compound & system & method & remark & effect of solute on work of separation, per solute atom, Rice-Wang (positive = cohesion-enhancing, negative = embrittling), ground-state solute site on either fracture surface [eV] \\
\hline
Cu at the Σ3 (111)[1-10] symmetric tilt grain boundary in bcc W & one solute atom per 0.70 nm² & GGA-PBEsol & only its sign in r2SCAN was checked against measurements & -0.54 \\